Compound & Symmetry & System & Theory & Result \\
\hline
(11$\bar{2}$0)-oriented Co1 O1 Pt1 Se1 surface & R3m & 7.7 Å thick & GGA-PBE & work function φ 4.80 eV \\
Mg4SnGeSi2N8 & P1 & - & SevenNet-0 (machine-learned potential) & polycrystalline shear wave velocity 4.417 km/s; Θ$_{D}$ (elastic) 640.5 K \\
Mo2 O9 Re1 & P$\bar{3}$m1 & - & MACE-MPA-0 (machine-learned potential) & elastic constant C$_{44}$ 167.4 GPa; highest zone-center phonon frequency of the computed cell 897.2 cm-1; ν$_{H}$ 0.273; polycrystalline P-wave velocity 8.022 km/s; polycrystalline shear wave velocity 4.481 km/s; Θ$_{D}$ (elastic) 615.4 K \\
Ga3AlN4 & P3m1 & (11-20) surface, 8.0 Å film & HSE06@PBE & E$_{vac}$ − E$_{VBM}$ 6.61 eV \\